{"formula": "one additional F atom incorporated in an amorphous Ta75Si25 matrix", "case": "in one cell, at the highest saddle of the easiest endless path, with nearby atoms Ta 2.08, Ta 2.11, Ta 2.16, Ta 2.63 Å away, without zero-point energy", "xc": "PBEsol on rescaled r2SCAN geometries", "remark": "not checked against measurements; for H in metallic glasses such barriers are mostly above the measured ones; a learned potential made the glass", "activation energy for permeation per atom relative to F2 gas [eV]": -0.51, "diffusion activation energy [eV]": 1.57}
{"formula": "one additional B atom incorporated in an amorphous Ru50Ta50 matrix", "case": "in one cell, at the highest saddle of the easiest endless path, with nearby atoms Ru 1.97, Ru 2.00, Ru 2.00, Ta 2.25, Ru 2.51 Å away, without zero-point energy", "xc": "r2SCAN", "remark": "not checked against measurements; a learned potential made the glass", "activation energy of permeation per atom, relative to α-rhombohedral B [eV]": 0.96, "diffusion activation energy [eV]": 2.35}
{"formula": "one additional Cl atom incorporated in an amorphous Ru70Ta30 matrix", "case": "in one cell, at the highest saddle of the easiest endless path, with nearby atoms Ru 2.22, Ta 2.30, Ta 2.42, Ru 2.44, Ru 2.61, Ta 2.77, Ta 2.79 Å away, without zero-point energy", "xc": "r2SCAN", "remark": "not checked against measurements; for H in metallic glasses such barriers are mostly above the measured ones; a learned potential made the glass", "activation energy for permeation per atom relative to Cl2 gas [eV]": 3.13}
{"formula": "one additional C atom incorporated in an amorphous Ru80P20 matrix", "case": "in one cell, at the highest saddle of the easiest endless path, with nearby atoms Ru 1.87, Ru 1.91, Ru 2.09, Ru 2.16, Ru 2.26, Ru 2.36 Å away, without zero-point energy", "xc": "PBEsol on rescaled r2SCAN geometries", "remark": "not checked against measurements; for H in metallic glasses such barriers are mostly above the measured ones; a learned potential made the glass", "activation energy of permeation per atom, from diamond [eV]": 1.80, "diffusion activation energy [eV]": 1.53}